Simulation summary

Mo((CH3)3CN)2(N(CH3)2)2 adsorbed on Mo(110) precovered with 24.0 B per nm², 1.75 nm² cell by optB88-vdW//rev-vdW-DF2 (remark: the same calculation in rev-vdW-DF2 missed its lab check on clean surfaces; the search may have missed a lower arrangement of the layer) → change in adsorption energy relative to the clean surface (positive = weaker binding) 0.38 eV
HCOO adsorbed on the Rh(111) surface with 1.3 preadsorbed acetylacetonate ligands per nm², 1.57 nm² cell, acac: acetylacetonate by RPBE//rev-vdW-DF2 (remark: the same calculation in rev-vdW-DF2 missed its lab check on clean surfaces; the clean surface's cell may differ in width) → change in adsorption energy relative to the clean surface (positive = weaker binding) 0.09 eV
SiH3N(CH3)2 surface species on the mixed Co–Si termination of CoSi(100) with cyclopentadienyl (Cp) preadsorbed at an areal density of 1.9 nm⁻², 1.56 nm² cell by optB88-vdW//rev-vdW-DF2 (remark: the same calculation in rev-vdW-DF2 missed its lab check on clean surfaces; it may split as it lands; an adsorbed state may be short-lived; the clean surface's cell may differ in width) → change in adsorption energy relative to the clean surface (positive = weaker binding) 0.14 eV
NiCp(NO) adsorbed on Si-terminated NiSi2(111) precovered with 5.2 I per nm², 1.15 nm² cell by optB88-vdW//rev-vdW-DF2 (remark: the same calculation in rev-vdW-DF2 missed its lab check on clean surfaces; an adsorbed state may be short-lived; it binds differently on the clean surface) → change in adsorption energy relative to the clean surface (positive = weaker binding) 0.89 eV
BH2 adsorbed on the Ir(211) surface with 1.6 preadsorbed acetylacetonate ligands per nm², 1.82 nm² cell, acac: acetylacetonate by optB88-vdW//rev-vdW-DF2 (remark: the same calculation in rev-vdW-DF2 missed its lab check on clean surfaces; the layer rearranges into a lower form than its reference; an adsorbed state may be short-lived; the search may have missed a lower arrangement of the layer; the clean surface's cell may differ in width) → change in adsorption energy relative to the clean surface (positive = weaker binding) 0.08 eV
single C atom bound to the Al/Sc-terminated Al3Sc(111) slab already bearing 13.8 N adatoms per nm², 1.16 nm² cell by r2SCAN+rVV10//rev-vdW-DF2 (remark: the same calculation in rev-vdW-DF2 missed its lab check on clean surfaces; the surface itself rearranges; the layer rearranges into a higher form than its reference, and a lower one may exist; an adsorbed atom has sunk below the surface; an adsorbed state may be short-lived; the layer has a lower arrangement that the search missed; the layer is metastable; the clean surface was searched harder than the layer) → change in adsorption energy relative to the clean surface (positive = weaker binding) 1.39 eV
(CH3)3CNH2 adsorbed on Ru(0001) precovered with 1.9 (Cp) per nm², 1.59 nm² cell by r2SCAN+rVV10//rev-vdW-DF2 (remark: the same calculation in rev-vdW-DF2 missed its lab check on clean surfaces; the clean surface's cell may differ in width) → change in adsorption energy relative to the clean surface (positive = weaker binding) 0.43 eV
SiH2I2 adsorbed at Ni/Si-terminated NiSi(111) with 1.3 nm⁻² of pre-adsorbed iPr-amd, 1.54 nm² cell, iPr-amd: N,N'-diisopropylacetamidinate by r2SCAN+rVV10//rev-vdW-DF2 (remark: the same calculation in rev-vdW-DF2 missed its lab check on clean surfaces; an adsorbed state may be short-lived; the clean surface's cell may differ in width; it binds differently on the clean surface) → change in adsorption energy relative to the clean surface (positive = weaker binding) 0.07 eV
Al(CH3)2Cl/I-covered γ-TiAl(110) (Al-terminated, 6.6 I/nm²), 1.37 nm² cell by r2SCAN+rVV10//rev-vdW-DF2 (remark: the same calculation in rev-vdW-DF2 missed its lab check on clean surfaces; the surface itself rearranges; the layer rearranges into a higher form than its reference, and a lower one may exist; an adsorbed state may be short-lived; may include a further rebuilding of the surface; the slab's lower magnetic state isn't used; it binds differently on the clean surface) → change in adsorption energy relative to the clean surface (positive = weaker binding) 0.60 eV
Co(CO)3(NO) adsorbed on the Si-terminated (111) face of CoSi2 after preadsorption of 5.4 CH3 species per nm², 1.12 nm² cell by rev-vdW-DF2 (remark: this method missed its lab check on clean surfaces; the surface itself rearranges; it binds differently on the clean surface) → change in adsorption energy relative to the clean surface (positive = weaker binding) -0.61 eV
SiH3SiH2 adsorbed on the Si-terminated Mo3Si(110) surface precovered with 8.9 Si atoms/nm², 1.35 nm² cell by r2SCAN+rVV10//rev-vdW-DF2 (remark: the same calculation in rev-vdW-DF2 missed its lab check on clean surfaces; an adsorbate has partly split) → change in adsorption energy relative to the clean surface (positive = weaker binding) 1.10 eV
SiH3CH3 on Cl-covered, Si-terminated TiSi2(111) (C54 phase, Cl coverage 10.3 nm⁻²), 1.36 nm² cell by rev-vdW-DF2 (remark: this method missed its lab check on clean surfaces; the surface itself rearranges; the layer rearranges into a lower form than its reference; may include a further rebuilding of the surface; it binds differently on the clean surface) → change in adsorption energy relative to the clean surface (positive = weaker binding) 0.17 eV